tetragonal Cu$_2$GePbS$_4$ (space group I-4, No. 82), (001)-plane biaxial strain: +1.2%
functional: r2SCAN
directional harmonic mean hole mass ⟨1/m$_h$*⟩⁻¹: 0.833 m₀
elastic strain energy: 1.019 meV/atom
average in-plane stress (tensile positive): 0.617 GPa

rhombohedral BeMgS$_4$Zn$_2$ (space group R3m, No. 160), uniaxially strained by -2.4% along [1-100]
functional: PBEsol
directional harmonic mean hole mass ⟨1/m$_h$*⟩⁻¹: 0.517 m₀

WMoS4 (space group R3m), +2.4% biaxial strain in the (0001) plane, other dimensions held
functional: PBE+D3(BJ)
directional harmonic mean hole mass ⟨1/m$_h$*⟩⁻¹: 0.612 m₀
elastic strain energy: 17.42 meV/atom
average in-plane stress (tensile positive): 6.588 GPa

Ge3Si3N8 (space group Pm), +2% biaxial strain in the (010) plane
functional: PBE+D3
remark: doubtful
directional harmonic mean hole mass ⟨1/m$_h$*⟩⁻¹: 6.530 m₀